Simulation summary

4H-SiC [P63mc], As on Si's site next to a vacancy of Si, on the quasi-cubic site of Si and the quasi-cubic site of Si, net spin 2 μB at charge -1 and 1 μB at charge -2; HSE06 (remark: the spin is unsure); mass-weighted lattice relaxation ΔQ between the -1 and -2 charge states 0.73 amu^½ Å; maximum ionic displacement between the -1 and -2 charge states 0.07 Å